DFT results

| crystal | space group | theory | net magnetization [μB per atom] |
|---|---|---|---|
| Ta8Sn | I4/mmm | DFT (r2SCAN) | 0.00 |